Computed values

tetragonal tungsten disilicide, at 600 K by r²SCAN → ω at 50% κph accumulation 121 cm^-1, ω at 90% κph accumulation 334 cm^-1
Ga2 O8 Sb1 Ta1 (Cmmm, #65), at 600 K by r²SCAN → ω at 50% κph accumulation 95 cm^-1, ω at 90% κph accumulation 284 cm^-1